DFT results

slab model of the orthorhombic Pca21 Hf0.5Zr0.5O2 (011) surface (free-standing, 8 cation layers), polar c axis, layer-by-layer Hf/Zr ordering, 1 adsorbed HCl per face per 37 Å² surface unit cell | r2SCAN+rVV10 (remark: not checked against measurements; it may have no barrier to the lower form; sensitive to the arrangement of H; only metastable) | vacuum level at the polarization's positive face minus that at its negative face -1.99 eV